DFT results

r2SCAN predicts that zinc monoxide (I4cm) has a formation energy per atom of -1.5 eV/atom. In the lab, ZnO (zincite, P63mc) shows a formation enthalpy of -348 kJ/mol (298 K).

r2SCAN predicts that AlGaMn4C2 (P-6m2) has a formation energy per atom of -0.2 eV/atom.

r2SCAN predicts that NiY6As2 (P-62m) has a formation energy per atom of -0.8 eV/atom.

r²SCAN+rVV10 predicts that TaNaCs2Se4 (Fddd) has a formation energy per atom of -1.3 eV/atom.

r2SCAN predicts that La2Ru2CP2 (C2/m) has a formation energy per atom of -1.0 eV/atom.

r2SCAN gives Sr2Pt4Ga3Sb (P-4m2) a formation energy per atom of -0.9 eV/atom.

r2SCAN predicts that Cs2Nb4O11 (Imma) has a formation energy per atom of -2.8 eV/atom.

r²SCAN+U+rVV10 gives molybdenum(IV) fluoride (P1) a formation energy per atom of -2.7 eV/atom.